compound  symmetry  case  method  remark  volume per atom [Å^3/atom]
ScO2  C2/m  -  MS0  -  10.8
C2MgN2S2  P21/c  -  rVV10  -  17.8
NbPdZn2  P4/mmm  -  PBEsol  doubtful: it relaxed to a cell whose proportions differ from the given one's by over 8%  14.7
Li3MoSe3F3  R3  -  BEEF-vdW  -  17.4
quaternary Heusler MnCoNiSn  -  +1% (001) biaxial strain  HISS  -  14.3
Nb2W3Mo4  P-3m1  -  r2SCAN+SOC  -  16.2
LuHfZr2  Cmmm  -  PBEsol  -  22.9
Zr2GaS4  P2/m  -  r²SCAN  -  24.1
CsLiGeF6  P312  +3% biaxial strain in the (0001) plane  WC  -  17.7
Ta5Cr  P4/mmm  -  PBEsol  -  16.6
WTiSi2  P21/m  -  PET-OMat-S (machine-learned potential)  -  14.5
ordered BaMg2Se2.5S0.5  C2  -  HSE06  -  25.8
ordered Cd0.8Zn0.2S0.8Te0.2  Imm2  -  r2SCANh  -  25.8
NiAuPb2  P-3m1  -  HSE06  -  21.7
ordered In0.75Al0.25As0.5Sb0.5  Pmm2  +3% uniaxial strain parallel to [010]  LDA  -  29.5
CuInGeTe3Se  P1  -  HSE06  -  29.8